DFT results

DFT-HSE06 predicts that B_O in rhombohedral yttrium oxyfluoride (remark: this charge state isn't settled) has a distance from the B atom to its nearest neighbour, Y (charge -1) of 2.31 Å, a displacement of the B atom from the lattice site (charge -1) of 0.10 Å, a distance from the B atom to its nearest neighbour, Y (charge -2) of 2.21 Å, a displacement of the B atom from the lattice site (charge -2) of 0.05 Å, a distance from the B atom to its nearest neighbour, Y (charge -3) of 2.24 Å and a displacement of the B atom from the lattice site (charge -3) of 0.05 Å.